Calculated properties

Task: estimate the r2SCAN on HSE06 geometries result for a cobalt atom occupying a hafnium lattice site in HfZrO₄ (Pc) (polar o-phase, layer-ordered Hf/Zr (alternating (001) planes), q = -1, S = 2 state, quasi-C1 symmetry).
Answer: total net spin on cobalt atoms 3.06 electrons, total net spin on hafnium atoms 0.01 electrons, total net spin on oxygen atoms 0.91 electrons and total net spin on zirconium atoms 0.02 electrons